DFT results

Task: estimate the r2SCAN result for interstitial H near the interface of SiO2 on the polar faces of 4H-SiC (7.0 Å into the 4H-SiC from interface 2, the C face, (000-1), of 4H-SiC against SiO2, bonded to 1 C + 1 Si at charge +1, bonded to 4 Si at charge -1) (remark: one site in one model; a metastable level in HSE06; the same calculation in HSE06 missed its lab check).
Answer: (+1/0) charge transition level above the VBM of 4H-SiC 2.04 eV and (0/-1) charge transition level above the VBM of 4H-SiC 0.75 eV